formula	symmetry	system	theory	remark	result
amorphous InGaZnO4 (cooled at 270 K/ps)	-	In atom (neighbours O at 2.00, 2.05 and 2.23 Å; nearest metal In at 3.07 Å; 2.52 Å from the defect) with the most spin in its sphere at an O vacancy holding one H (charge 0; as H on metal; the missing O was bonded to 1 In and 3 Zn; nearest metals Zn at 1.9 Å, Zn at 2.1 Å, Zn at 2.3 Å, In at 2.5 Å and Ga at 3.7 Å)	LAK on r2SCAN geometries	a learned potential made the glass; the structure isn't a minimum in HSE06; this form is never the stable one in HSE06	net s spin on the atom (in its PAW sphere) 0.178 electrons; net p spin on the atom (in its PAW sphere) 0.109 electrons; net d spin on the atom (in its PAW sphere) -0.008 electrons
the reaction Ir(C2H4)2(Cp)* → Ir(cyclo[CCHCHCHCH])(C2H4)2* + H* on Ir(111)	-	-	r2SCAN+rVV10//rev-vdW-DF2	the same calculation in rev-vdW-DF2 missed its lab check; the barrier may be too low, as DFT didn't follow the whole path; no saddle, as the path falls straight to the products	energy of the proposed path's top above the adsorbed reactant 0.17 eV
monoclinic HfO2	-	zirconium at the hafnium position next to lanthanum at the hafnium position (Zr_Hf–La_Hf), charge +1, spin 1, about C1 symmetry, nucleus: O with 1 Zr at 2.09 Å, 2 Hf at 2.11 to 2.25 Å and 1 O at 2.29 Å, 2.29 Å from the atom with the most spin	HSE06	-	principal ¹⁷O hyperfine value (smallest in size) 7.70 MHz; principal ¹⁷O hyperfine value (middle in size) 8.29 MHz; principal ¹⁷O hyperfine value (largest in size) -97.1 MHz; core-polarization part of the isotropic ¹⁷O hyperfine coupling 30.1 MHz
a-In–Ga–Zn–O with cation ratio In:Ga:Zn = 3:1:1	-	Zn atom (bonded to 6 O at 2.00 to 2.39 Å), defect-free, melt-quenched sample 8	r2SCAN with semicore states	such values missed their lab check; a learned potential made the glass	quadrupole coupling C_Q of ⁶⁷Zn -17.6 MHz
α-quartz SiO2(10-10) with 7.6 vicinal silanols per nm²	-	etch step (*O)Si(OH)3 + H2O(g) → *OH + Si(OH)4(g) (H2O breaking the last Si-O back bond, with a neighbouring group of the surface as the proton's relay; once the site has reacted with 2 H2O), 1.31 nm² supercell	HSE06-D3(BJ)//r2SCAN+rVV10	r2SCAN+rVV10 missed its lab check on barriers	activation barrier (from the adsorbed state) 2.03 eV; transition-state energy (relative to the separated reactants) 1.26 eV; reverse barrier (from the adsorbed products) 1.51 eV
exit-channel complex of the gas-phase HfH3(CH3O) + SiH4 → HfH4 + SiH3OCH3 ligand exchange	-	calculated as a singlet	PW6B95-D3(BJ)//ωB97X-D3(BJ)	not checked against measurements	enthalpy at 298 K relative to the separated reactants 59.4 kJ/mol
AlN	-	missing nitrogen atom next to gallium at the aluminum position (v_N–Ga_Al), net magnetization 1 μB (q = 0), 0 μB (q = -1), metastable geometry for q = 0	r2SCAN + one-dimensional multiphonon theory with HSE06 coupling	a lower electronic state was found; such values missed their lab check badly, and real capture can be far faster	direct multiphonon capture cross-section at 300 K (electron capture at charge 0) 1e-17 cm²
silicon-rich hydrogenated amorphous silicon nitride (SiN:H) with 13% H (modelled as Si52N56H16)	-	reaction Si-H + HCl → Si-Cl + H2 of one molecule with one Si-H bond, at one 1.48 Å bond picked as typical, with the attacked Si bonded to 1 H, 2 N and 1 Si, and the leaving H to 1 Si, in the product	r2SCAN+rVV10	the glass is a bond-switching model	Bader charge of the attacked Si 2.05 e; Bader charge of the molecule's Cl -0.76 e
rutile (O2Ti)	-	iridium at the titanium position (Ir_Ti), total magnetization (μB): 0 for q = -1, 1 for q = -2	HISS	depends on the cell's size; from an extrapolated curve; such barriers missed their lab check, and real ones can be far lower	classical capture barrier from the configuration-coordinate curves (electron capture at charge -1) 0.02 eV; Marcus capture barrier (electron capture at charge -1) 0.02 eV
hydroxylated α-Al2O3(0001), with 15.3 bridging OH per nm²	-	reaction O-H* + O-Ga(OH)2* → (O)2Ga(OH)* + H2O (condensation; following O-H* + GaMe3 → O-GaMe2* + CH4 and then O-GaMe2* + H2O → O-GaMe(OH)* + CH4 and then O-GaMe(OH)* + H2O → O-Ga(OH)2* + CH4; the grafted Ga is bonded to one O and one OH of the surface), 1.37 nm² cell	HSE06-D3(BJ)//r2SCAN+rVV10	not checked against measurements; the path ends above the lowest product, and the step's own rise may be far lower	overall barrier (largest rise from any state to a later one, desorption included) 1.14 eV
gas-phase reaction of HfI4 with (CH3)3CNH2 to form Hf((CH3)3CNH)I3 by proton transfer and HI elimination	-	-	r2SCAN-D4//ωB97X-D3(BJ)	the same calculation in ωB97M-V missed its lab check on transition metals' reaction enthalpies	reaction enthalpy at 298 K 45.4 kJ/mol
bare β-Ga2O3(010)	-	O atom (bonded to H and C, and to Ga of the surface; donating an H bond to O) of intact adsorbed EtOH, coverage 0.73 per nm²	r2SCAN+rVV10	the surface is metastable, as it has a lower form	bond length O-H 1.05 Å; bond length O-C 1.45 Å; bond length O-Ga (to the surface) 1.94 Å; hydrogen-bond length from H to its acceptor (donated to O) 1.47 Å; height above the adsorbate-free surface's top heavy atom 1.3 Å
(110) PbSe surface	Fm-3m, #225	17.5 Å slab cut with a step profile, in-plane cell lengths 6.18 and 8.74 Å, Pb lying 2.00 Å inward of the outermost atom	r²SCAN	-	Bader charge 0.92 e; shortest Pb-Se distance 2.862 Å
CH3CH2I(ads) → CH2CH2I(ads) + H(ads) on Mo(110) at a Br precoverage of 5.3 nm⁻²	-	1.12 nm² surface supercell	harmonic transition-state theory on RPBE//rev-vdW-DF2	the layer rearranges into a higher form than its reference, and a lower one may exist; any barrier to entering the layer is left out; the saddle is mainly another motion than the bond's breaking; further bonds break past the saddle	log10 of the reaction probability per collision from the gas (300 °C, if the layer doesn't block it) -10.7
interstitial O in amorphous In-Zn oxide (In:Zn = 1:2)	-	at a site where it rests at charge 0 as a peroxide ion, with O bonded to Zn at 1.97 Å, Zn at 2.08 Å, and O bonded to In at 2.13 Å, In at 2.23 Å, Zn at 2.42 Å	HISS	a learned potential made the glass; not checked against measurements, and a related check on crystals missed; a single hole may be bound too weakly; one site in one model; includes a lasting rearrangement of the glass	transition level below conduction band (-1/-2) 1.49 eV; transition level above valence band (-1/-2) 1.45 eV
single Pd atom adsorbed at the B step edge (triangular microfacet) of Ru(0001)	-	-	PBEsol	the same calculation in r2SCAN+rVV10 missed its lab check on barriers	hopping barrier on the upper terrace 0.209 eV; hopping barrier along the step's foot 0.536 eV; barrier for descending the step by a hop, from its upper edge 0.586 eV; Ehrlich-Schwoebel barrier by a hop (descent saddle less terrace saddle) 0.402 eV; barrier for descending the step by exchange, from its upper edge 1.178 eV; Ehrlich-Schwoebel barrier by exchange (descent saddle less terrace saddle) 0.993 eV